DFT results

Crystal, Case, Functional, Remark, Result
amorphous Al2O3 with 7.2 OH per nm², "reaction O-H* + HfCl4 → O-HfCl3* + HCl, 1.11 nm² cell", rev-vdW-DF2//r2SCAN+rVV10, not checked against measurements; one patch of a glass that a learned potential made; other bonds change too; the slab has a lower form, reaction energy (from the separated reactants to the adsorbed products) -1.34 eV; reaction energy (from the separated reactants to the separated products) -1.12 eV; desorption energy of the gaseous product 0.22 eV
dissociation of adsorbed CH3N(CH2)CHC(CH2)O into adsorbed CH2N(CH2)CHC(CH2)O and H on Cu(111), -, RPBE//rev-vdW-DF2, not checked against measurements, reaction energy (each species adsorbed separately) 0.81 eV
otherwise H-terminated 4H-SiC(000-1) with bilayer steps, "reaction Cl* + H* → HCl(g) (recombinative desorption) at an atom of a step's edge and a top atom bonded to it (Si-Cl and C-H), 2.62 nm² supercell", r2SCAN+rVV10, -, zero-point correction to the reaction energy (to the separated products) -0.16 eV
Si–Si bond cleavage by water in the Si cluster model Si(SiH3)2(OH)-SiH3 in the aqueous phase, "no further explicit waters, etchant at 1 mol/L, direct path with no adduct", ωB97M-V/C-PCM//B3LYP-D4, this method missed its lab check; the change with temperature is unreliable, "log10 of the Eyring rate per bond in s⁻¹ (80 °C, in pure water) -10.0; log10 of the Eyring rate per bond in s⁻¹ (160 °C, in pure water) -6.6"
NH adsorbed on Ir(111) precovered with 5.8 NH per nm², 1.03 nm² cell, r2SCAN+rVV10//rev-vdW-DF2, the same calculation in rev-vdW-DF2 missed its lab check on clean surfaces, formation energy (against NH3(g) and H2(g)) 0.62 eV; change in adsorption energy from the clean surface (positive if weaker) 0.86 eV
amorphous Ga-Zn-O with Ga:Zn = 1:1, "Zn atom (bonded to 3 O; to 4 O without the defect; 2.77 Å from the defect) at an O vacancy (charge +2; the missing O was bonded to 2 Ga and 2 Zn; nearest metals Ga at 1.8 Å, Ga at 2.4 Å, Zn at 2.5 Å, Zn at 2.8 Å and Zn at 2.8 Å)", HSE06 on r2SCAN geometries, such values missed their lab check; a learned potential made the glass; includes a lasting rearrangement of the glass, quadrupole coupling C_Q of ⁶⁷Zn 53.0 MHz
"CHCCHC/HfSi(210) (Si termination, lattice parameters b < c < a)", -, rev-vdW-DF2, -, shortest bond from adsorbate C to surface Si 1.88 Å; shortest bond from adsorbate C to surface Hf 2.20 Å; longest C-C bond length within the adsorbate 1.44 Å; C-H bond length within the adsorbate 1.10 Å
non-crystalline In–Ga–Zn oxide with [In]:[Ga]:[Zn] = 10:1:1, "In atom (bonded to 5 O; 3.24 Å from the defect) at an O vacancy holding two H (charge +2; as one H on metal and a hydroxyl; the missing O was bonded to 4 In; nearest metals In at 2.1 Å, In at 2.2 Å, In at 2.3 Å, In at 2.3 Å and In at 3.4 Å)", r2SCAN meta-GGA, "such values missed their lab check, which had only other elements; a learned potential made the glass; the sign means little, as η is near 1", quadrupole coupling C_Q of ¹¹⁵In 192 MHz; field-gradient asymmetry η 0.93